r2SCAN+U gives CsBe2PuF8 in C2 a local magnetic moment on Pu of 4.42 Bohr magnetons.
hybrid DFT (HSE06) predicts that RbInCl₂F₂ in P4/mmm has a theoretical E_gap of 4.89 eV.
DFT (r2SCAN) gives La₃Al₂Ge₃ in Cmcm a theoretical E_gap of 0.00 eV.
r2SCAN+rVV10 predicts that Rh₃Au₂Bi₈ in Cmmm has a theoretical E_gap of 0.00 eV.
DFT (r2SCAN) predicts that CrZn₂Ga in P4/mmm has a reflectance at 450 nm of 63 %, a reflectance at 550 nm of 57 %, a reflectance at 633 nm of 52 % and a reflectance at 650 nm of 52 %.
DFT (r2SCAN) gives LaPd₁₀Pt₂ in Fmmm a ΔEf of -0.29 eV atom⁻¹.
DFT (r2SCAN) gives TiInBi in Fddd a net spin moment of 0.00 μB per atom.
r2SCAN+U+rVV10 gives Rb3Cd2CrCl9 in C2/m a local magnetic moment on Cr of 3.44 Bohr magnetons.